Simulation summary

## orthorhombic As3 K1 Sn3 (Pnma, No. 62)
r2SCAN+rVV10 results
G: 17 GPa
elastic modulus: 41 GPa

## cubic Au7 Mg1 (Fm3̄m, No. 225)
r2SCAN+rVV10 results
G: 21 GPa
elastic modulus: 60 GPa

## monoclinic B2 La4 N5 (C2/m, No. 12)
r²SCAN results
G: 74 GPa
elastic modulus: 188 GPa

## orthorhombic Au3 Ca3 In1 (Pnma, No. 62)
GGA-PBEsol results
G: 22 GPa
elastic modulus: 58 GPa

## tetragonal Dy1 Hg2 Sn1 (P4/mmm, No. 123)
r²SCAN results
G: 29 GPa
elastic modulus: 77 GPa

## rhombohedral O12 Tl6 W1 (R3̄, No. 148)
r²SCAN results
G: 41 GPa
elastic modulus: 113 GPa

## tetragonal Al4 Ni15 V1 (P4/m, No. 83)
r²SCAN results
G: 105 GPa
elastic modulus: 270 GPa

## Ta4N5 (I4/m)
r²SCAN results
G: 182 GPa
elastic modulus: 458 GPa